{"compound": "lithium aluminum selenide (LiAlSe₂)", "space_group": "Pmm2, No. 25", "method": "HSE06", "density [g/cm³]": 3.487, "mean distance to the nearest neighbour [Å]": 2.435}